First-principles data

formula & space group & system & theory & remark & result \\
\hline
gallium telluride GaTe & - & sheet, bilayer, one layer rotated by 180°, Te at the hollow site & HSEsol & - & ionisation energy 5.21 eV \\
platinum palladium germanide Pt3PdGe4 & Pm & - & PBE & - & D(E) averaged from about 0.4 eV below to about 0.4 eV above EF 0.272 states/eV per atom \\
Y2MnNiCo2 & Pmma & 1 + 1 superlattice & PBEsol & - & total magnetic moment per atom 0.46 μB/atom \\
SnSTe & - & sheet, bilayer, parallel stacking, Te over Te & r2SCAN+D3(BJ) & doubtful & workfunction 5.74 eV \\
CsSnBrICl & P4/mmm & SL with (m, n) = (2, 2) & LAK & doubtful: so small a gap may close between the k-points & theoretical band gap 0.03 eV \\
CoNiSSe & P-6m2 & SL with (m, n) = (2, 2) & PBE & - & D(E) averaged from about 0.4 eV below to about 0.4 eV above EF 0.874 states/eV per atom; near-EF spin polarization -3.52 %; maximum local spin moment 0.218 μB \\
indium selenide InSe & - & sheet, bilayer, one layer rotated by 180°, Se at the hollow site & LDA & - & electron affinity 5.02 eV \\
BiSbSTe2 & - & sheet, bilayer, 180° twist, Te on top of Te & PET-OMAD-S+D3(BJ) (machine-learned potential) & - & bilayer binding energy 0.390 J/m^2 \\
scandium mercury indium carbide ScHgInC2 & P-4m2 & - & MACE-MPA-0 (machine-learned potential) & - & ΔHf 0.90 eV atom⁻¹ \\
MoSTe & - & sheet & PBE+D3(BJ) & - & ΔHf -0.47 eV atom⁻¹ \\
AuCuSn intermetallic & I4/mmm & - & PBEsol & - & ΔHf -0.13 eV atom⁻¹ \\
ordered Mg0.5Zn0.5S0.25Se0.5Te0.25 & Fmm2 & SL with (m, n) = (1, 1) & TASK & - & theoretical band gap 3.30 eV \\